{"compound": "bare Cu(111) substrate", "system": "ordered monolayer of the carboxylic acid C12H24O2 (R-COOH → RCOO* + ½ H2, R = undecyl), packing density 4.55 molecules/nm², 1 per supercell", "method": "rev-vdW-DF2", "remark": "this kind of calculation missed its lab check; such changes were mostly too negative", "work function shift ΔΦ on coating [eV]": -1.07}
{"compound": "gaseous Re(OH)2", "system": "name: dihydroxorhenium", "method": "ωB97M-V//ωB97X-D3(BJ)", "remark": "not checked against measurements; includes a large, rough spin-orbit shift; a ground state's spin is unsure", "vertical IE [eV]": 8.49, "adiabatic electron affinity (EA_a) [eV]": 0.88}
{"compound": "Si dangling bond backed by two Si and one Ge near the interface of the HfO2/SiO2 stack on Si0.75Ge0.25(001) strained to Si", "system": "0.4 Å into the Si0.75Ge0.25 from interface 1, the upper (001) face of Si0.75Ge0.25 against SiO2, total charge 0, reaction: among the atoms of Si• + HF, a step that breaks Ge-Si, Hf-F and O-H and forms Si-F and Si-H", "method": "HSE06", "remark": "one path at one site in one model; not checked against measurements", "formation energy of the initial state from the neutral dangling bond and gas-phase HF [eV]": -1.75, "EFS relative to neutral DB + HF(g) [eV]": -0.83, "reaction energy at infinite separation of reactants and products [eV]": 0.26}
{"compound": "amorphous In-Ga-Zn-O (In:Ga:Zn = 5:1:3)", "system": "O atom (neighbours Ga at 1.82 Å (which has 4 O), Zn at 1.95 Å (5 O), Zn at 2.00 Å (4 O)), quenched, defect-free, sample ID 4, 1 eV broadening applied, energy calibrant: measured ZnO peak", "method": "r2SCAN with a full core hole", "remark": "not checked against measurements; a learned potential made the glass", "O K-edge XANES peak height (absolute cross section, peak 1 of 3) [Mb]": 0.82, "σ_abs at O K-edge peak 2 of 3 [Mb]": 1.05, "O K-edge XANES peak cross-section (peak 3 of 3) [Mb]": 0.45}
{"compound": "antipolar orthorhombic (Pbca) ZrO2 co-doped with 6.25 cat.% Y and 6.25 cat.% Nb", "system": "lattice-matched to the polar phase's (001) plane under 0% biaxial strain, own minimum-energy orientation, cation disorder from a single Zr28Y2Nb2O64 SQS", "method": "HSE06 on r2SCAN+rVV10 geometries", "remark": "not checked against measurements", "calculated bandgap energy (counting any defect levels) [eV]": 4.7}
{"compound": "non-crystalline Al2O3 with 7.2 surface OH groups per square nanometer", "system": "MoCl5 adsorbed on a full inhibitor layer of acetylacetone (enol) (bound by Hacac + OH* → C5H7O2* + H2O; 3.6 per nm²), 10 Pa gas pressure, 1.11 nm² cell", "method": "transition-state theory on HSE06-D3(BJ)//r2SCAN+rVV10", "remark": "not checked against measurements; one patch of a glass that a learned potential made; the adsorbed precursor is ionized, so this holds only at about one per cell; the slab has a lower form; with estimated vibrations", "log10 of the equilibrium fractional coverage by the intact molecule at 400 °C, ignoring reactions": -6.3}
{"compound": "decomposition of O2* to 2 O* on Al-terminated Al3Ta(110)", "method": "harmonic transition-state theory on rev-vdW-DF2", "remark": "this method missed its lab check on barriers; it probably has a faster way to split; no saddle, as the path falls straight to the products; a reactant or product has no intact minimum", "log10 kb (s⁻¹ per site, unit coverages) at 300 °C": -31.0}
{"compound": "near-interface N-Si2 dangling bond in the Si3N4/Si(111) system", "system": "0.8 Å from interface 1 on the amorphous Si3N4 side", "method": "HSE06", "remark": "one site in one model", "net spin magnetic moment in charge state +1 [Bohr magnetons]": 0.00, "d(N–N), shortest bond of the N atom, q = +1 [Å]": 1.584, "IAO atomic charge of N for the defect in charge state +1 [e]": -0.74}
{"compound": "amorphous In-Ga-Zn-O (In:Ga:Zn = 2:1:3)", "system": "O atom (bonded to 1 In, 1 Ga and 2 Zn at 1.87 to 2.15 Å), pristine structure from quench run 2", "method": "LAK on r2SCAN geometries", "remark": "such values missed their lab check; a learned potential made the glass", "¹⁷O quadrupolar coupling constant C_Q [MHz]": 2.08}
{"compound": "gaseous TaH2F2", "system": "name: difluorodihydridotantalum", "method": "binary-encounter-Bethe (BEB) theory on Hartree-Fock orbitals with an ωB97M-V threshold", "remark": "not checked against measurements; Hartree-Fock's electronic state may differ from DFT's", "Maxwellian electron-impact ionization rate coefficient at Te = 2 eV [m³/s]": 1.9e-16, "Maxwellian electron-impact ionization rate coefficient at Te = 3 eV [m³/s]": 1.3e-15, "Maxwellian electron-impact ionization rate coefficient at Te = 5 eV [m³/s]": 8.3e-15, "Maxwellian electron-impact ionization rate coefficient at Te = 10 eV [m³/s]": 4.4e-14}
{"compound": "*CH3O → *CH3 + *O over Pt(111)", "method": "harmonic transition-state theory on r2SCAN+rVV10//rev-vdW-DF2", "remark": "the same calculation in rev-vdW-DF2 missed its lab check on barriers", "200 °C forward rate constant, log10(k/s⁻¹)": -2.2, "300 °C forward rate constant, log10(k/s⁻¹)": 0.5, "400 °C forward rate constant, log10(k/s⁻¹)": 2.4, "log10 kb (s⁻¹ per site, unit coverages) at 300 °C": -3.5}
{"compound": "Ti-doped polar orthorhombic ZrO2 (Pca2₁) with Ti on 9.38% of cation sites", "system": "zero stress, single Zr29Ti3O64 SQS, single domain, axis 1 ∥ long axis, axis 3 ∥ P (fluorite reference)", "method": "r2SCAN+rVV10", "remark": "not checked against measurements", "C44 [GPa]": 79, "C55 [GPa]": 70, "C66 [GPa]": 113}
{"compound": "clean tungsten (110) surface", "system": "MoCl5 adsorbed on a full inhibitor layer of butylphosphonic acid (bound by BuPO3H2 → PC4H10O3* + ½ H2; 5.4 per nm²), less one molecule per cell,, A = 1.48 nm² per cell", "method": "optB88-vdW//r2SCAN+rVV10", "remark": "not checked against measurements; the adsorbed precursor is ionized, so this holds only at about one per cell; the reference layer relaxed to a lower form", "non-dissociative adsorption energy (negative if bound) [eV]": -2.43}
{"compound": "polar orthorhombic (Pca21) HfO2 with Al on 6.25% of the cation sites and compensating vacancies on 1.56% of the O sites", "system": "(001) film, equibiaxial strain -1%, one SQS realization, cell contents Hf30Al2O63", "method": "LDA", "remark": "not checked against measurements", "εr^S (static, mean)": 22.3, "out-of-plane static dielectric constant at fixed strain": 25.3, "orientationally averaged ε∞": 5.06, "static dielectric tensor component ε11 at fixed strain, with 1 along the long axis a": 19.0, "static dielectric constant along b at fixed strain": 22.7, "static relative permittivity εr along the polar c-axis at constant strain": 25.3}
{"compound": "polar orthorhombic (Pca21) Hf0.5Zr0.5O2 with Al on 6.25% of the cation sites, Ge on 3.12% of the cation sites and compensating vacancies on 1.56% of the O sites", "system": "stress-free, one quasi-random Zr15Hf14Al2GeO63 cell, single domain, axis 1 the long one and 3 along the polarization as counted from fluorite", "method": "PBEsol", "remark": "not checked against measurements", "C44 [GPa]": 67, "C55 [GPa]": 43, "C66 [GPa]": 91}
{"compound": "gas-phase dissociative electron attachment e⁻ + TaCl4(OEt) → TaCl3(OEt) + Cl⁻", "method": "B2GP-PLYP-D3(BJ)//ωB97X-D3(BJ)", "remark": "not checked against measurements", "thermochemical threshold Eth(0 K) [eV]": 0.50}
{"compound": "clean molybdenum (110) surface", "system": "reaction HfCl4 → HfCl3* + Cl* at a full inhibitor layer of butanal (bound by butanal → C4H7O* + ½ H2; 5.9 per nm²), 10 Pa gas pressure, 1.54 nm² cell", "method": "transition-state theory on r2SCAN+rVV10", "remark": "not checked against measurements; a product has no bond to the surface, and might desorb; from a constrained structure, not a true saddle; includes a rearrangement of the surface; the top may be a constrained point on the way into the layer; with estimated vibrations", "decadic logarithm of the reverse reaction rate constant, k in s⁻¹, at 250 °C": 2.7}
{"compound": "O2 interstitial in amorphous Ga2O3", "system": "q = 0, molecular O2 (S = 1), no metal–O bonds", "method": "r²SCAN", "remark": "a learned potential made the glass", "O–O bond length [Å]": 1.208, "highest defect-mode frequency in the harmonic, fixed-host approximation [cm⁻¹]": 1550, "mean Bader charge on those oxygen atoms [e]": -0.05}
{"compound": "non-crystalline Si4O5N2", "system": "reaction Si-N + HF → Si-F + H-N of one molecule with one Si-N bond, for one 1.62 Å Si–N bond selected for low transition-state energy, attacked Si coordinated by 3 N and 1 O, leaving N by 2 Si, Si–N–Si angle 142°", "method": "PBE0-D3(BJ) on r2SCAN+rVV10 geometries", "remark": "not checked against measurements; a learned potential made the glass", "energy of the pre-reaction complex relative to the gas-phase molecule and the bare glass [eV]": -0.48}
{"compound": "amorphous InGaZnO4 (cooled at 270 K/ps)", "system": "In atom (bonded to 5 O; 2.20 Å from the defect) at an O vacancy holding one H (charge -1; as H on metal; the missing O was bonded to 1 In, 1 Ga and 2 Zn; nearest metals Ga at 1.9 Å, In at 2.2 Å, Zn at 2.2 Å, Zn at 2.7 Å and Zn at 3.6 Å)", "method": "HSE06 on r2SCAN geometries", "remark": "such values missed their lab check, which had only other elements; a learned potential made the glass; it may ionize in a larger cell; metals trap two of the electrons, and in HSE06 such forms are almost never as stable as charge +1", "¹¹⁵In C_Q [MHz]": -353}
{"compound": "oxidative addition reaction W(CO)5 + HCl → WHCl(CO)5 in the gas phase", "method": "transition-state theory with Eckart tunneling on PW6B95-D3(BJ)//ωB97X-D3(BJ)", "remark": "the same calculation in ωB97M-V missed its lab check on rates; overstated, as the saddle lies below the reactants; may be far slower at low pressure", "log10(k∞/cm³ molecule⁻¹ s⁻¹) at 100 °C": -10.3, "log10(k∞/cm³ molecule⁻¹ s⁻¹) at 200 °C": -10.8, "log10(k∞/cm³ molecule⁻¹ s⁻¹) at 300 °C": -11.0, "log10(k∞/cm³ molecule⁻¹ s⁻¹) at 400 °C": -11.2}
{"compound": "hydroxylated m-ZrO2(-111) surface (4.5 bridging OH/nm²)", "system": "3-hexyne adsorbed, A = 1.33 nm² per cell", "method": "transition-state theory on r2SCAN+rVV10", "remark": "not checked against measurements", "Arrhenius activation energy for molecular desorption (250 °C) [eV]": 0.71, "log10 of the pre-exponential factor for molecular desorption in s⁻¹ at 250 °C": 17.1, "base-10 logarithm of the rate constant for desorption of the intact molecule in s⁻¹ at 150 °C": 8.6, "base-10 logarithm of the rate constant for desorption of the intact molecule in s⁻¹ at 250 °C": 10.2, "base-10 logarithm of the rate constant for desorption of the intact molecule in s⁻¹ at 350 °C": 11.3, "base-10 logarithm of the rate constant for desorption of the intact molecule in s⁻¹ at 450 °C": 12.1}
{"compound": "HF on GaN(0001) where each top Ga atom carries either NH2 (three in four) or NH3 (one in four)", "system": "non-dissociative adsorption, θ = 0.95 nm⁻²", "method": "r2SCAN+rVV10", "remark": "not checked against measurements; the slab has an unscreened polarization field; at best metastable, as a reacted form is lower in r2SCAN+rVV10", "adsorption energy, negative when adsorption is favourable [eV]": -0.53}
{"compound": "the transition state of the gas-phase reaction RuCp2 + SiF(OSiH3)3 → RuCpF + Si(OSiH3)3(cyclo[CHCHCHCHCH])", "system": "singlet path, step 1 of 2; second reactant: a molecular model of a fluoride; surface modeled: silica", "method": "ωB97X-D3(BJ)", "Ru-C bond length (bond that breaks during the reaction) [Å]": 2.19, "Mayer bond order of the Ru–C bond broken in the reaction": 1.96, "Si-F bond length (bond that breaks during the reaction) [Å]": 1.69, "Mayer bond order of the Si–F bond broken in the reaction": 0.77, "r(Ru–F) for the bond made in the reaction [Å]": 2.37, "Mayer bond order of the Ru–F bond formed in the reaction": 0.12}